Compound  System  Method  Result
layered hexagonal (held flat) ZnO with In on 12.5% of the cation sites and compensating vacancies on 6.25% of the cation sites  stress-free, one quasi-random Zn39In6O48 cell  r²SCAN+rVV10  Bader charge of Zn (average) 1.31 e; Bader charge of In (average) 1.89 e; Bader charge of O (average) -1.30 e
cerium-doped zinc blende ZnO, 4.17% of cation sites, with vacancy compensation on 4.17% of cation sites  fully relaxed Zn44Ce2O48 supercell, one special quasi-random structure  r²SCAN+rVV10  Bader charge of Zn (average) 1.28 e; Bader charge of Ce (average) 2.36 e; Bader charge of O (average) -1.27 e
wz-ZnO with a cation-site Ca concentration of 25%  (0001) film, +3% epitaxial strain, one Zn36Ca12O48 SQS supercell  r²SCAN+rVV10  Bader charge of Zn (average) 1.27 e; Bader charge of Ca (average) 1.54 e; Bader charge of O (average) -1.34 e